HgLi2I4 in I-4; r²SCAN with spin-orbit coupling; r²SCAN single-axis weight of the spin polarisation at the bottom of the conduction band: 50 %; CBM spin splitting (r2SCAN): 2 meV; VBM spin splitting (r2SCAN): 0.000 meV; r2SCAN valence-band split-off energy: 0.911 eV; CBM k-linear spin-splitting strength (r2SCAN+SOC): 0.11 eV Å
PbNaF3 in P6322; DFT (PBEsol); D_calc: 5.71 g/cc
aluminum chloride in P63/mmc; r²SCAN+rVV10; D_calc: 2.06 g/cc; signed distance to the hull of all other phases (positive above): 256 meV atom⁻¹; cohesion energy: 3.52 eV atom⁻¹; vs measured: AlCl3 (C2/m): cohesive energy = 333.6 kcal/mol, or 3.617 eV per atom; AlCl3 (D015, C2/m): density = 2.44 g/cm³
ZnNaPS4 in I-4; r²SCAN+rVV10; atomic volume: 23.4 Å³ per atom
ZnNiCaSi in Cmcm; DFT (PBEsol); magnetic moment: 0.00 μB per atom
Ga2CuTe3I in Cm; r²SCAN+rVV10; magnetic moment: 0.00 μB per atom
anatase titanium dioxide; hybrid DFT (HSE06); calculated direct band gap: 4.03 eV; D_calc: 3.91 g/cc; vs measured: smallest direct gap = 3.5 eV (anatase), density = 3.9 g/cm³ (anatase)
Li2CaGa2 in I4/mmm; DFT (PBE); D_calc: 3.05 g/cc; signed distance to the hull of all other phases (positive above): 84 meV atom⁻¹; cohesion energy: 2.36 eV atom⁻¹; DOS(E_F): 0.55 per eV per atom
Rb3SbTe3 in R3m, temperature: 300; Boltzmann equation in PET-MAD (on a structure that the potential relaxed and DFT didn't); phonon MFP at 50% of cumulative κ_L at 300 K from the Boltzmann transport equation with an MLIP: 5.8 nm
Sn2LuCsO6 in Cmcm; DFT (r2SCAN); optical dielectric constant: 2.92; lowest zone-center optical phonon frequency: 14 cm^-1; max. Gamma-point phonon frequency (incl. LO/TO splitting): 581 cm^-1
PbBaO2 in C2/m; r²SCAN+rVV10; calculated direct band gap: 1.57 eV
strontium nitride bromide in R-3m; r²SCAN+rVV10; pressure coefficient of the mean refractive index: 6.64 10⁻³ per GPa; highest photoelastic stress coefficient: 8.61 per TPa; highest AO figure of merit for longitudinal acoustic waves: 2.40 10⁻¹⁵ s³/kg; max. Brillouin FOM (n⁷p²/ρv): 161.3 10⁻⁹ m² s/kg